Computed values

According to DFT-LDA, PbSnH8 (Amm2) (remark: doubtful: it relaxed to a cell whose proportions differ from the given one's by over 8%) has a density of states within about 0.2 eV of the Fermi energy of 0.143 states/eV per atom.